DFT results

Formula	Symmetry	Case	Functional	Result	lab value
pseudobrookite-type MgTi2O5	-	-	HSE06+BSE	binding energy E_b of the lowest-energy direct exciton 0.729 eV; spectral position of the lowest-energy bright exciton 4.012 eV; index of refraction n at a wavelength of 589 nm accounting for electron-hole attraction 2.245	refractive index 2.19 (at 589 nm, middle principal value)
Fe5Ga2Si	I4/mmm, no. 139	-	PBEsol	lowest zone-center optical phonon frequency (negative if imaginary) 186.7 cm⁻¹	-
Rb4HClBr2	P2/m, no. 10	-	PBEsol	density 3.118 g/cm3; mean nearest-neighbour (NN) spacing 3.231 Å; a-axis lattice constant 8.055 Å; b lattice parameter 4.654 Å; unit-cell parameter c 8.099 Å; lattice angle β of the conventional cell 109.3 °	-
CoNiSi2	Pmc21	+1% biaxial strain in the (001) plane	r²SCAN	volume 11.8 Å³ per atom	-